DFT results

Compound  Symmetry  Case  Theory  Calculated energy gap [eV]
ZrCl4  P2/c  +1.5% biaxial strain in the (010) plane, other dimensions held  HSE06@PBE  5.22